DFT results

compound & space group & method & result \\
\hline
KCr$_3$S$_3$ & Fmmm & DFT (r2SCAN) & width of the transparency window above the lowest plasmon 0.16 eV; width of the hyperbolic energy window 0.37 eV; chroma 1; L* 53; redness (a*) -1; b* component in CIE L*a*b* color space -1 \\
Ba$_3$LaZr$_2$Ti$_2$N$_8$ & C2/m & r2SCAN+rVV10 & width of the transparency window above the lowest plasmon 0.10 eV; width of the hyperbolic energy window 0.22 eV; chroma 9; L* 55; redness (a*) -3; b* component in CIE L*a*b* color space -8 \\
Li2Ti3O6 & Fddd & DFT (r2SCAN) & width of the transparency window above the lowest plasmon 0.77 eV; width of the hyperbolic energy window 0.32 eV; chroma 22; L* 27; redness (a*) -9; b* component in CIE L*a*b* color space -20 \\
Na$_2$As & I4/mcm & DFT (r2SCAN) & width of the transparency window above the lowest plasmon 0.54 eV; width of the hyperbolic energy window 2.54 eV; chroma 3; L* 75; redness (a*) -1; b* component in CIE L*a*b* color space 3 \\
SrLaC$_4$ & P2/c & DFT (r2SCAN) & width of the transparency window above the lowest plasmon 0.44 eV; width of the hyperbolic energy window 0.00 eV; chroma 35; L* 34; redness (a*) 35; b* component in CIE L*a*b* color space -2 \\
MgZr$_2$N$_3$ & Immm & r2SCAN+rVV10 & width of the transparency window above the lowest plasmon 0.65 eV; width of the hyperbolic energy window 0.73 eV; chroma 26; L* 52; redness (a*) 26; b* component in CIE L*a*b* color space 6 \\
Ca$_3$YO$_4$ & I4/mmm & DFT (r2SCAN) & width of the transparency window above the lowest plasmon 3.33 eV; width of the hyperbolic energy window 0.00 eV; chroma 105; L* 67; redness (a*) 34; b* component in CIE L*a*b* color space 99 \\
YMg$_3$Hf$_{12}$C$_4$N$_{12}$ & R$\bar{3}$m & DFT (r2SCAN) & width of the transparency window above the lowest plasmon 0.00 eV; width of the hyperbolic energy window 0.00 eV; chroma 26; L* 42; redness (a*) 22; b* component in CIE L*a*b* color space -13 \\
Ti7Ge2N10 & P-3m1 & DFT (r2SCAN) & width of the transparency window above the lowest plasmon 0.00 eV; width of the hyperbolic energy window 0.12 eV; chroma 36; L* 54; redness (a*) 34; b* component in CIE L*a*b* color space 11 \\
Nb2ON2F & Cmmm & DFT (r2SCAN) & width of the transparency window above the lowest plasmon 0.13 eV; width of the hyperbolic energy window 0.47 eV; chroma 13; L* 46; redness (a*) 0.00; b* component in CIE L*a*b* color space -13 \\
AlTiN$_2$ & P4/nmm & r2SCAN+rVV10 & width of the transparency window above the lowest plasmon 0.00 eV; width of the hyperbolic energy window 1.80 eV; chroma 30; L* 64; redness (a*) 24; b* component in CIE L*a*b* color space 18 \\
ZnB4N4 & P-3m1 & DFT (r2SCAN) & width of the transparency window above the lowest plasmon 0.55 eV; width of the hyperbolic energy window 1.25 eV; chroma 14; L* 47; redness (a*) -8; b* component in CIE L*a*b* color space -11 \\
Sc$_{17}$Ti$_{18}$N$_{36}$ & C2/m & DFT (r2SCAN) & width of the transparency window above the lowest plasmon 0.00 eV; chroma 13; L* 49; redness (a*) -9; b* component in CIE L*a*b* color space -9; minimum plasma energy over polarizations 2.95 eV \\
Cs$_6$O & I4/mmm & DFT (r2SCAN) & width of the transparency window above the lowest plasmon 9.51 eV; width of the hyperbolic energy window 0.00 eV; chroma 52; L* 56; redness (a*) 8; b* component in CIE L*a*b* color space 51 \\
HfN & P6$_3$/mmc & DFT (r2SCAN) & width of the transparency window above the lowest plasmon 0.00 eV; width of the hyperbolic energy window 0.00 eV; chroma 9; L* 85; redness (a*) 0.00; b* component in CIE L*a*b* color space 8 \\
SiC2 & Pbam & r2SCAN+rVV10 & width of the transparency window above the lowest plasmon 0.00 eV; width of the hyperbolic energy window 1.63 eV; chroma 11; L* 48; redness (a*) 11; b* component in CIE L*a*b* color space 1 \\